LaIrRhSb2 (P4/nmm), neutral Sb vacancy (4-fold site), 30-atom cell, from the pure elements | PET-OMat-S (machine-learned potential) | defect formation energy: 2.01 eV
NbMnFeAl (F4̄3m, #216), neutral Al-on-Fe antisite defect, pure-element reservoirs, 32-atom supercell | PET-OMat-S (machine-learned potential) | defect formation energy: 0.39 eV
LiLuPdGe (F4̄3m, #216), neutral Pd vacancy defect, pure-element reservoirs, 32-atom supercell | SOGGA | defect formation energy: 1.95 eV
Sr₂Cu₂ZrSe₅ (C2/m, #12), neutral Cu vacancy defect, pure-element reservoirs, 30-atom supercell | hybrid DFT (HSE06) (remark: doubtful: it includes the strain energy of another functional's geometry) | defect formation energy: 1.20 eV
URuAl (P6̄2m, #189), neutral Al-on-Ru antisite defect (next to 6 Al and 3 U), pure-element reservoirs, 27-atom supercell | DFT (LDA) (remark: doubtful: it includes the strain energy of another functional's geometry) | defect formation energy: 1.60 eV
Li₂MgCdBi₂ (P4̄m2, #115), neutral Li interstitial, pure-element reservoirs, 24-atom supercell | hybrid DFT (HSE06) (remark: doubtful: it includes the strain energy of another functional's geometry) | defect formation energy: 0.24 eV
W3Ti5Si8 (Pmm2), neutral Ti vacancy (site 3 of 3), 32-atom cell, from the pure elements | optB88-vdW (remark: doubtful: it includes the strain energy of another functional's geometry) | defect formation energy: 2.32 eV
In₄NP₃ (Pmm2, #25), neutral P-on-In antisite defect (next to 1 N), pure-element reservoirs, 32-atom supercell | DFT (r2SCAN) | defect formation energy: 1.79 eV
BaInO₃ (Pm3̄m, #221), neutral Ba vacancy defect, pure-element reservoirs, 35-atom supercell | hybrid DFT (HSE06) (remark: doubtful: it includes the strain energy of another functional's geometry) | defect formation energy: 11.27 eV
GaAl₃N₄ (I4̄2m, #121), neutral H interstitial, pure-element reservoirs, 40-atom supercell | DFT-PBEsol (remark: doubtful: the cell isn't fully relaxed) | defect formation energy: 2.92 eV
Ca8PdAu5 (I-4), neutral Ca interstitial, 28-atom cell, from the pure elements | DFT (r2SCAN) | defect formation energy: 1.26 eV
TiAu₈ (I4/mmm, #139), neutral Au vacancy defect (next to 11 Au and 1 Ti), 27-atom cell, Au-rich growth conditions | hybrid DFT (HSE06) (remark: doubtful: it includes the strain energy of another functional's geometry) | defect formation energy: 0.58 eV